Formula  Symmetry  Case  Method  Remark  Result
Ti2SiN  R-3m, no. 166  -  MS-PBEl  -  density of states within about 0.2 eV of the Fermi energy 0.657 states/eV per atom; average electron speed at the Fermi level 4.129 10⁵ m/s
CsLaS2  P63/mmc  -  DFT (r2SCAN)  -  formation energy per atom -2.20 eV per atom
Fr2RbBiH2F4  I4/mmm, no. 139  -  hybrid DFT (HSE06)  -  calculated band gap 3.10 eV
ordered Mg0.4Cd0.6S0.2Se0.8  R3m, no. 160  ε_biax = -1.5% in the (0001) plane  vdW-DF2  -  cell volume per atom 29.0 Å³/atom
SnBiF5  C2/c  -  DFT (r2SCAN)  doubtful  direction-averaged hole mass mh (harmonic mean) 1.247 m_e
LaScSi  I4/mmm, no. 139  -  DFT (r2SCAN)  -  cell volume per atom 25.5 Å³/atom
FePtNi  I4mm  +0.8% biaxial strain in the (110) plane  DFT (PBEsol)  -  magnetic moment 1.24 Bohr magnetons per atom
Hf2Si3C5  Imm2  -  PET-OMat-S (machine-learned potential)  -  cell volume per atom 11.4 Å³/atom
GaAlSe2  P-6m2  on the lattice of GaAlTe2  DD-RSH-CAM  -  calculated band gap 1.35 eV
Cu2AlBS4  I-4, no. 82  biaxially strained by +1.6% in the (001) plane, cell otherwise fixed  DFT (PBEsol)  -  elastic strain energy 5.577 meV per atom; ⟨σ∥⟩ (tension positive) 3.400 GPa
TlHF2  R-3m  -  DFT (r2SCAN)  -  cell volume per atom 19.4 Å³/atom
RbMg4P2As  P4/mmm  -  mBJ  doubtful  direction-averaged hole mass mh (harmonic mean) 1.107 m_e
SnGe  Imm2  -  HSEsol  -  cell volume per atom 27.9 Å³/atom
BaSrPtO3  C2/m, no. 12  -  r2SCAN+rVV10  -  cell volume per atom 16.2 Å³/atom
Sc2N  I41/amd, no. 141  -  DFT-LDA  -  cell volume per atom 15.1 Å³/atom
ordered AgZnAl0.5Ga0.5Te3  P1, no. 1  -  PET-OMAD-S+D3(BJ) (machine-learned potential)  -  cell volume per atom 28.3 Å³/atom
WTiGeSi3  P4/mmm, no. 123  -  DFT (r2SCAN)  -  cell volume per atom 14.1 Å³/atom
NiIn4  Pm-3m, no. 221  -  DFT (PBEsol)  -  cell volume per atom 23.8 Å³/atom
HfSn2Te6  R-3, no. 148  at 2 gigapascals  optB88-vdW  without LO-TO splitting  maximum zone-center phonon frequency (no LO-TO splitting) 166 cm-1
BaCuAgSnGe  C2, no. 5  keeping the BaAuAgSnGe lattice  DFT (PBEsol)  -  density of states within about 0.2 eV of the Fermi energy 0.389 states/eV per atom
chalcopyrite CuBSe2  I-42d, no. 122  ε_biax = +0.5% in the (001) plane  DFT (PBEsol)  -  cell volume per atom 16.6 Å³/atom
LiCd2GaSe4  I-4, no. 82  -  DFT (PBEsol)  doubtful  total (electronic + ionic) dielectric constant 10.0
ordered MgHfAs0.5P1.5  Pm, no. 6  -  hybrid DFT (HSE06)  -  formation energy per atom -1.00 eV per atom
Mo3Cr  Pm-3n  -  DFT (r2SCAN)  -  ν (Hill average) 0.323; aggregate compressional wave velocity VP 6.613 km s⁻¹; isotropic aggregate VS 3.380 km s⁻¹; Debye temperature from elastic wave velocities 459.3 K